DFT results

Compound & Symmetry & System & Theory & Average 400–700 nm optical absorption per particle volume for a small spherical nanoparticle in water [μm² per μm³] & Average 700–1350 nm optical absorption per particle volume for a small spherical nanoparticle in water [μm² per μm³] & ⟨ε2^inter⟩ (λ = 800–2500 nm) \\
\hline
barium rhodium oxide Ba4Rh6O19 & I23 & wavelength: 633, thickness: 10 & DFT-r2SCAN & 15.6 & 16.8 & 14.1 \\